{"formula": "Ni2CoPd", "sg": "P-6m2", "xc": "rSCAN", "net magnetic moment μ [μB per atom]": 0.9}
{"formula": "Ga2AlSb3", "sg": "P3m1", "case": "biaxially strained by +2% in the (10-10) plane", "xc": "PET-MAD-S 1.6 (machine-learned potential)", "mean atomic volume [Å3/atom]": 30}